Calculated properties

optB88-vdW//rev-vdW-DF2 predicts that MoOCl₄ on Si-terminated tetragonal MoSi₂(112) with 12.1 preadsorbed O atoms per nm² (surface cell area 1.24 nm²) (remark: the same calculation in rev-vdW-DF2 missed its lab check on clean surfaces; the surface itself rearranges; an adsorbed state may be short-lived; it may split as it lands; the layer has a lower arrangement that the search missed; may include a further rebuilding of the surface; it binds differently on the clean surface) has an E_ads − E_ads(clean surface), positive if weaker of 0.83 eV.
ωB97X-D3(BJ) predicts that the transition state of the gas-phase reaction Ru(C2H5)Cp(CO)2 + C6H5OH → Ru(OC6H5)(C2H5)(CO)2 + CpH (singlet path; second reactant: a molecular model of a phenolic hydroxyl; surface modeled: an oxidised carbon mask, or a resist) has a r_Ru–C (breaking bond) of 2.44 Å, a Mayer bond order of the breaking Ru–C bond of 0.75, a r_H–O (breaking bond) of 1.31 Å, a Mayer bond order of the breaking H–O bond of 0.31, a Ru-O distance (forming bond) of 2.08 Å and a MBO of the forming Ru–O bond of 0.38.
PBE0-D3(BJ)//ωB97X-D3(BJ) gives the gas-phase dissociative ionization e⁻ + GeMe(OMe)3 → Ge(OMe)3 + CH3⁺ + 2 e⁻ (remark: not checked against measurements) a thermochemical threshold at 0 K of 13.32 eV.
r2SCAN+rVV10 gives (1-ethyl-1,4-cyclohexadiene)(ethylbenzene)ruthenium adsorbed on a full inhibitor layer of (dimethylamino)trimethylsilane (bound by SiMe3(NMe2) + H* → SiC3H9* + C2H7N; 2.8 per nm²), less one molecule per cell, on non-crystalline SiO₂ with 4.1 surface OH groups per square nanometer (1.45 nm² supercell) (remark: not checked against measurements; one patch of a glass that a learned potential made; the slab has a lower form) a ΔE_ads for the molecularly adsorbed state (negative = stable) of -0.86 eV.
ωB97M-V/SMD//B3LYP-D4 gives the transition state in the aqueous cleavage of the Zr-O bond of Zr(OH)3-OZr(OH)3 (a cluster model of ZrO2) by NH2OH (by its O) (3 further explicit waters, etchant at 1 mol/L, direct path with no adduct; at this point: Zr-O forms and Zr-O breaks) a Wiberg bond index of the Zr–O bond to the leaving group of 0.04, an IAO partial charge of the central Zr of 1.70 e and a partial charge on the leaving oxygen from intrinsic atomic orbital analysis of -0.88 e.
ωB97M-V//PBE0-D3(BJ) gives the gas-phase reaction Ti(iBu)Cl3 → TiHCl3 + Me2C=CH2 (remark: not checked against measurements) a heat of reaction at 298 K (ΔH, negative if exothermic) of 125.3 kJ/mol, a ΔG (298 K, 1 bar) of 75 kJ/mol, a ΔG (500 K, 1 bar) of 39 kJ/mol and a ΔG (700 K, 1 bar) of 2 kJ/mol.
r2SCAN+rVV10 predicts that polar orthorhombic (Pca21) HfO2 with La on 6.25% of the cation sites and compensating vacancies on 1.56% of the O sites ((001) film at -2% biaxial strain, one quasi-random Hf30La2O63 cell, single domain, axis 1 the long one and 3 along the polarization as counted from fluorite) (remark: not checked against measurements) has a 33 component of the piezoelectric stress tensor e of -0.87 C/m², a 31 component of the piezoelectric stress tensor e of -1.01 C/m², a 32 component of the piezoelectric stress tensor e of -1.63 C/m², a 15 component of the piezoelectric stress tensor e of -0.05 C/m² and a 24 component of the piezoelectric stress tensor e of 0.74 C/m².
PBEsol ΔSCF on r2SCAN geometries gives Oᵢ–Al_Si in diamond cubic Si (charge +1, atom: O with 1 Al at 1.79 Å and 2 Si at 1.81 Å, part of the defect) (remark: such values missed their lab check; one k-point can split like atoms by about 0.3 eV) an O 1s core-level binding energy shift relative to interstitial O in charge state 0 of 1.44 eV.
HSE06-D3//r2SCAN+rVV10 predicts that AlEt3 adsorbed on 4H-SiC(0001), with one H on each top Si atom (adsorbed without dissociation, 1.02/nm²) (remark: not checked against measurements; counts from the monomer, though the vapour can be largely dimers) has a ΔE_ads (negative means binding) of -0.77 eV.
a collision-limit estimate on PBE0-D3(BJ) predicts that the gas-phase reaction MoF3(OH)2 → MoF2(OH)2 + F (remark: not checked against measurements) has a common logarithm of an upper bound on the high-pressure-limit rate constant in s⁻¹ at 200 °C of -28.5, a common logarithm of an upper bound on the high-pressure-limit rate constant in s⁻¹ at 300 °C of -20.5 and a common logarithm of an upper bound on the high-pressure-limit rate constant in s⁻¹ at 400 °C of -14.8.
PBEsol ΔSCF on r2SCAN+rVV10 geometries predicts that a C atom (bonded to O and Co) of intact adsorbed CoCp(CO)2 on hydroxylated monoclinic HfO₂ (1̄11) facet with 2.3 terminal OH and 2.3 μ-OH groups per nm² (surface coverage 0.76 nm⁻²) (remark: not checked against measurements; a bond of the surface opens; less sure, as electrons probably drifted into a level that the hole pulls down) has a core-level C 1s binding-energy shift (relative to C bonded to O and Co in gaseous CoCp(CO)2) of -1.30 eV.
RPBE//rev-vdW-DF2 predicts that the reaction Ni(dmap)* → Ni* + dmap* on Ni/Si-terminated NiSi(111) (dmap: 1-dimethylamino-2-propoxide) (remark: this method puts whole depositions too far uphill) has a ΔE_rxn (species adsorbed separately) of 0.44 eV.
transition-state theory with Eckart tunneling on PW6B95-D3(BJ)//ωB97X-D3(BJ) gives the gas-phase oxidative addition RhCp(CO) + H2O → RhHCp(OH)(CO) (remark: the same calculation in ωB97M-V missed its lab check on rates; may be far slower at low pressure) a log10 k at 100 °C (high-pressure limit, k in cm³ molecule⁻¹ s⁻¹) of -17.0, a log10 k at 200 °C (high-pressure limit, k in cm³ molecule⁻¹ s⁻¹) of -16.4, a log10 k at 300 °C (high-pressure limit, k in cm³ molecule⁻¹ s⁻¹) of -15.9 and a log10 k at 400 °C (high-pressure limit, k in cm³ molecule⁻¹ s⁻¹) of -15.5.
transition-state theory on rev-vdW-DF2//r2SCAN+rVV10 predicts that the reaction Mo(CO)6 → MoC6O6(NH2)* (in which the surface's Si-N bond parts, with what it took from the surface in brackets) at a full inhibitor layer of hexafluoroacetylacetone (enol) (bound by Hhfac + NH2* → C5HO2F6* + NH3; 1.7 per nm²) on amorphous Si₃N₄ with surface densities of 4.3 NH₂ and 4.3 NH per nm² (in-plane cell area 1.16 nm², pressure of the gas 10 Pa) (remark: not checked against measurements; its edge-sharing tetrahedra may be unusually reactive; one patch of a glass that a learned potential made; the slab has a lower form; with estimated vibrations) has a lg(k/s⁻¹) for the reaction starting from the adsorbed state, 250 °C of -4.4.
r2SCAN on r2SCAN+rVV10 geometries gives a freestanding Hf₀.₅Zr₀.₅O₂ membrane with (101) faces and 8 cation layers, derived from the polar oIII polymorph (Pca2_1) (+1.5% in-plane biaxial strain, no adsorbates, polar axis along [001], Hf and Zr on alternating planes) (remark: not checked against measurements; it may have no barrier to the lower form; only metastable) a vacuum level offset ΔE_vac (positive polar face minus negative polar face) of -1.65 eV.
r2SCAN+rVV10 predicts that atomic S adsorbed on TiN(111), with a full layer of NH in the places of the next N (coverage 1.08 per nm²) (remark: an idealized termination; a bond of the surface opens) has an adsorbate net charge from Bader analysis of -0.97 e, a change in work function on adsorption (ΔΦ) of 2.00 eV and a size of the Hirshfeld-partitioned spin moment on the adsorbed species of 0.00 μB.
r2SCAN on r2SCAN+rVV10 geometries gives the reaction P-O + H2O → P-OH + H-O of one molecule with one P-O bond in amorphous Si₂₈B₆P₄O₇₅ (BPSG, 3 B : 2 P : 14 Si) (at one 1.58 Å bond selected for low product energy, attacked P coordinated by 4 O, leaving O by 1 P and 1 Si, P–O–Si angle 122°) (remark: barely checked against measurements; the glass is a bond-switching model; other bonds change too; probably about 0.2 eV too low, to judge by coupled cluster on molecules) a transition-state energy relative to the gas-phase molecule and pristine glass of 1.40 eV and a barrier to reaction from the molecule's energetically most favourable state beside the bond of 1.82 eV.
rev-vdW-DF2 gives the surface reaction SiH₄_ads → SiH₃_ads + H_ads on Mo(110) with 1.7 × 10¹⁴ cm⁻² of preadsorbed (CH₃)₃CN (surface cell area 1.75 nm²) (remark: this method missed its lab check on clean surfaces' barriers; no saddle was found on the path) a highest energy on the proposed pathway, relative to the vapour-phase reactant of -2.58 eV.
r2SCAN+rVV10 predicts that near-interface oxygen vacancy in a-HfO₂/a-SiO₂ (0.8 Å into the amorphous SiO2 from interface 1, total charge 0, reaction: the O vacancy + H2 → 2 H on its cations) (remark: one path at one site in one model; the bonds that change differ from those named; may include a change elsewhere in the stack; not checked against measurements) has an energy change from the isolated neutral site and gaseous H₂ to the initial state of -0.10 eV, a TS energy referenced to the separated reactants, neutral site and gas-phase H₂ of 2.62 eV and an energy change from the isolated neutral site and gaseous H₂ to the final state of 0.71 eV.
HSE06 hybrid DFT predicts that interstitial H near the interface of Al2O3 on As-terminated In0.5Ga0.5As(001) (0.3 Å into the amorphous Al2O3 from interface 2, the lower As-terminated (001) face of In0.5Ga0.5As against Al2O3, bonded to 1 O at charge +1, bonded to 2 Al at charge -1) (remark: one site in one model; the H stays a proton, with its electrons on the stack's own atoms) has an integrated spin density in charge state 0 of 1 μB, a shortest bond length of the H atom, to O, charge state 0 of 0.966 Å, an atomic charge of H in the intrinsic atomic orbital basis, charge state 0 of 0.40 e and a largest Hirshfeld atomic magnetic moment, on In, in charge state 0 of 0.22 μB.
DFT (PBEsol) predicts that D022 Al₃Hf (tetragonal D0_22-ordered, space group I4/mmm (No. 139)) has a cell parameter a of 3.9128 Å and a c-axis lattice parameter of 8.8338 Å. As measured, it has a = 3.893, c = 8.925 Å (D022).
ωB97M-V//ωB97X-D3(BJ) predicts that gaseous CH2=CHCN (name: acrylonitrile) (remark: not checked against measurements; more diffuse functions might bind the anion more; the ion is at best metastable) has a vertical photodetachment energy of the anion of 0.13 eV.
r2SCAN+rVV10 predicts that the reaction Hf(NMe2)4 → C8H23HfN4* + H* (by C-H scission; Hf(NMe2)4 = tetrakis(dimethylamido)hafnium) at a full inhibitor layer of methanesulfonic acid (bound by MeSO3H → CH3SO3* + ½ H2; 6.1 per nm²), less one molecule per cell, on bare W(110) surface (1.48 nm² supercell) (remark: not checked against measurements; a lower path may exist; an unconfirmed saddle; its electronic state is in doubt; the inhibitors move aside, over an unknown barrier) has a reaction barrier from the adsorbed state of 1.68 eV.
r2SCAN-D4//ωB97X-D3(BJ) gives the gas-phase ion-pair formation e⁻ + Sb(OEt) → Sb⁻ + OEt⁺ (rearranged) + e⁻ (remark: not checked against measurements) a thermochemical threshold at 0 K of 7.74 eV.